Simulation summary

Task: estimate the Boltzmann equation in r2SCAN+U+rVV10 result for Cl6Sr2V in C2/m, monoclinic (remark: without scattering by spins).
Answer: lattice thermal conductivity in its worst direction at 300 K by the Boltzmann equation in r2SCAN+U 1.45 W/(m K) and mean lattice thermal conductivity at 300 K by the Boltzmann equation in r2SCAN+U 2.73 W/(m K)

Task: estimate the Boltzmann equation in r2SCAN+U+rVV10 result for VMoO5 in P4/n (remark: without scattering by spins).
Answer: lattice thermal conductivity in its worst direction at 300 K by the Boltzmann equation in r2SCAN+U 2.93 W/(m K), ratio of the best direction's lattice thermal conductivity to the worst's at 300 K by the Boltzmann equation in r2SCAN+U 2.44, mean lattice thermal conductivity at 300 K by the Boltzmann equation in r2SCAN+U 5.73 W/(m K) and mean lattice thermal conductivity in r2SCAN+U with dispersion forces at 300 K in grains of 50 nm 3.5 W/(m K)

Q: What does Boltzmann equation in r2SCAN+U+rVV10 give for TiCl2F in Immm (remark: without scattering by spins)?
A: The lattice thermal conductivity in its worst direction at 300 K by the Boltzmann equation in r2SCAN+U is 1.07 W/(m K), the ratio of the best direction's lattice thermal conductivity to the worst's at 300 K by the Boltzmann equation in r2SCAN+U is 11.30, the mean lattice thermal conductivity at 300 K by the Boltzmann equation in r2SCAN+U is 7.98 W/(m K) and the mean lattice thermal conductivity in r2SCAN+U with dispersion forces at 300 K in grains of 20 nm is 4.46 W/(m K).